Task: estimate the r²SCAN+rVV10//rev-vdW-DF2 result for CH₂* → CH* + H* on Ru(0001) (remark: the same calculation in rev-vdW-DF2 missed its lab check).
Answer: activation barrier from the adsorbed reactant 0.06 eV

Q: What does RPBE//rev-vdW-DF2 give for the reaction Al(Me-amd)* → Al* + Me-amd* on Ni(111) (Me-amd: N,N'-dimethylacetamidinate) (remark: DFT didn't follow the whole path)?
A: The activation barrier from the adsorbed reactant is 1.87 eV.

Task: estimate the rev-vdW-DF2 result for the reaction Ti(N(CH3)2)4* → Ti(CH3NCH2)(N(CH3)2)3* + H* on Al-terminated Al3Ti(110) (remark: this method missed its lab check; the barrier may be too low, as DFT didn't follow the whole path).
Answer: activation barrier from the adsorbed reactant 1.27 eV and energy of the transition state relative to the gas-phase reactant -0.27 eV

Task: estimate the optB88-vdW//rev-vdW-DF2 result for the fragmentation of surface-bound Mo(NH₃)(CO)₂ into surface-bound Mo(CO)₂ and NH₃ on the (001) face of beta-Mo₂N terminated by molybdenum and nitrogen (remark: the same calculation in rev-vdW-DF2 missed its lab check; the surface itself rearranges).
Answer: activation barrier from the adsorbed reactant 1.29 eV